Crystal, Space group, Functional, m_e* (∥ ab) [m_e], Effective mass of electrons along the crystallographic c axis [m_e]
AgMoSbO6, P-31c, r2SCAN, 0.54, 6.8